Simulation summary

wurtzite aluminium nitride (#186), Ca–Ca defect pair (Ca_{Al}–Ca_{Al}), charge +1, spin 3/2, about C1 symmetry, nucleus: Al with 4 N at 1.85 to 1.90 Å, 3.54 Å from the atom with the most spin by DD-PBE0 on HSE06 geometries (remark: the ground state is unsure; the sign means little, as η is near 1) → aluminum-27 nuclear quadrupole coupling eQV_zz/h 6.41 MHz
theta-aluminum(III) oxide, H–vacancy defect pair (H_{i}–Va_{Al}), charge 0, spin 1, on the Al site with 4 O at a mean 1.77 Å, about C1 symmetry, nucleus: Al with 6 O at 1.85 to 2.02 Å, 1.9 Å from the atom with the most spin, mean of 2 alike by DD-PBE0 on HSE06 geometries → aluminum-27 nuclear quadrupole coupling eQV_zz/h 3.54 MHz, net unpaired spin inside the atomic Voronoi polyhedron -0.005 electrons